Calculated properties

[DFT-r2SCAN] trigonal Cd3HgZn2Te6 (No. 156): electron band mass = 0.07 mₑ
[DFT-r2SCAN] Ti3Mn (Immm): atomic volume = 15.1 A^3/atom
[DFT-HSE06] trigonal ordered CdSe0.5Te0.5 (No. 156): calculated minimum direct band gap = 0.992 eV
[rev-vdW-DF2] cubic ordered Mg0.75Hg0.25Te (No. 215): atomic volume = 34.3 A^3/atom